Computed values

1. free-standing ZrO2 slab (parent phase: polar orthorhombic Pca21, orientation: (001), cation layers: 8), c is the polar axis, 2 O per 27 Å² exchanged for F on each surface (2 F per O), faces assigned from the as-cleaved polarization: r²SCAN+rVV10 (remark: not checked against measurements; the film left that phase as it relaxed, and what it became depends on the search; the k-mesh can miss a band edge) ionization energy at the positive polar face 7.90 eV, ionization energy (IE) at the face with negative polarization charge 7.89 eV, electron affinity of the positive polar surface 3.47 eV, E_ea (negatively polarised face) 3.47 eV, calculated band gap (counting any surface states) 4.4 eV